Computed values

WRuCu2 (space group I4/mmm) was studied in MACE-MPA-0 (machine-learned potential), where its volume per atom equals 13.5 Å^3/atom.
Within rMS-RPBEl, rhombohedral Si4GePt3 (space group R3) is found to have a DOS within ~0.2 eV of EF of 0.299 states/eV per atom.
orthorhombic Zn2AgCa2 (space group Immm) was studied in DFT (r2SCAN), where its volume per atom equals 23.0 Å^3/atom.
Within rVV10, Ti2Sn3S7Se3 (space group P3m1) (+1.5% uniaxial strain along [11-20], other dimensions held) is found to have a longest S–X distance (X = first-shell neighbor) of 2.624 Å.
Within r2SCAN+D3(BJ)-ATM, zinc-blende AlP (space group F-43m) (+1.5% shear strain between [110] and [001]) is found to have an E(ε) − E(0) of 0.963 meV atom⁻¹ and a tangential stress of 1.009 GPa.
monoclinic SnAuPd4 (space group C2/m) (-0.75% [001] uniaxial strain) was studied in DFT (PBEsol) (remark: without LO-TO splitting), where its highest-frequency Γ mode without LO–TO splitting equals 205 cm-1.
Within r2SCAN+SOC, TaHfCN (space group R3m) is found to have a DOS within ~0.2 eV of EF of 0.285 states/eV per atom and a ⟨vF⟩ of 7.723 10⁵ m/s.
Within r2SCAN+rVV10, tetragonal AlFe3V2 (space group P4/mmm) is found to have a net magnetic moment μ of 0.17 μB/atom.
tetragonal CoFe2Ge (space group P4/mmm) (in the Fe2SiGe lattice) was studied in DFT (PBEsol), where its softest optical mode frequency at q = 0 (negative if unstable) equals 37.25 cm-1.
AlCu (space group P6/mmm) (+2.4% uniaxial strain along [1-100]) was studied in SevenNet-0 (machine-learned potential), where its E(ε) − E(0) equals 2.589 meV atom⁻¹ and its axial stress under uniaxial loading (tensile positive) equals 2.217 GPa.
tetragonal Pb4CGe3 (space group P-4m2) was studied in DFT (PBEsol), where its formation energy per atom equals 0.68 eV atom⁻¹.
Within PET-OMAD-S (machine-learned potential), AuCd-type PtMo (under +2.4% shear between [010] and [001]) is found to have an E(ε) − E(0) of 3.819 meV atom⁻¹ and a tangential stress of 3.424 GPa.
monoclinic In2GeBr2I2 (space group C2/m) (in the In2SnBr2I2 lattice) was studied in hybrid DFT (HSE06), where its calculated Eg^dir equals 1.847 eV.
orthorhombic ZnCuTiGe (space group Pmmm) was studied in DFT (PBEsol), where its DOS within ~0.2 eV of EF equals 0.357 states/eV per atom, its ⟨vF⟩ equals 5.394 10⁵ m/s, its VRH shear modulus G equals 74.32 GPa, its modulus of elasticity (Hill average) equals 188.4 GPa, its Voigt-Reuss-Hill Poisson ratio ν_VRH equals 0.268 and its longitudinal acoustic velocity (polycrystalline average) equals 5.593 km s⁻¹.
tetragonal CuNiMg4 (space group I422) was studied in DFT (PBEsol) (remark: doubtful), where its DOS within ~0.2 eV of EF equals 0.507 states/eV per atom.
triclinic MoW4 (space group P-1) was studied in r2SCAN+SOC, where its volume per atom equals 15.9 Å^3/atom.